We ran r²SCAN on diffusion of O_i along the (131) twin interface in TiSi2 (Strukturbericht C54) (with a the shortest axis and c the longest) (remark: not checked against measurements) and found that its migration activation energy Ea,m parallel to [10-1] is 1.46 eV, its migration barrier in the plane, perpendicular to [10-1] is 1.48 eV, its lowest-direction migration energy relative to bulk is 1.00 eV and its migration barrier in the easiest direction minus the bulk's, plus the segregation energy is -0.13 eV.